Computed values

a periodic (110) heterostructure of alternating BaTiO$_{3}$ and BaZrO$_{3}$ perovskite layers (3 and 1 cation planes in turn, stress-free, space group Pmm2, pseudocubic axes a ≤ b) was studied in PBEsol on r2SCAN+rVV10 geometries (remark: not checked against measurements), where its mean Z*$_{aa}$(Ba) equals 2.74 e, its average Z*$_{bb}$(Ba) equals 2.74 e, its average dynamical effective charge of barium in the c direction equals 2.86 e, its mean Z*$_{aa}$(Ti) equals 6.59 e, its average Z*$_{bb}$(Ti) equals 6.59 e and its average dynamical effective charge of titanium in the c direction equals 5.09 e.
Within PBEsol on r2SCAN+rVV10 geometries, perovskite BaTiO$_{3}$ with 1 Al_Ti and 1 Nb_Ti substitutions in 8 formula units (lowest-energy config. found, stress = 0, SG Cm, pseudocubic a ≤ b ≤ c) (remark: not checked against measurements) is found to have a mean Z*$_{aa}$(Ba) of 2.78 e, an average Z*$_{bb}$(Ba) of 2.78 e, an average dynamical effective charge of barium in the c direction of 2.82 e, a mean Z*$_{aa}$(Ti) of 6.27 e, an average Z*$_{bb}$(Ti) of 6.27 e and an average dynamical effective charge of titanium in the c direction of 6.25 e.